1. α-aluminum oxide, silver on the aluminum site (AgAl), charge -1, spin 1/2, about C1 symmetry, nucleus: Ag with 6 O at 2.02 to 2.31 Å, part of the defect and with the most spin: HSE06 (remark: transition-metal guests' couplings missed their lab check; the orbital term is left out, and may be large) principal ¹⁰⁷Ag hyperfine value (smallest in size) 22.2 MHz, principal ¹⁰⁷Ag hyperfine value (middle in size) 115 MHz, principal ¹⁰⁷Ag hyperfine value (largest in size) 148 MHz, core-polarization part of the isotropic ¹⁰⁷Ag hyperfine coupling 21.5 MHz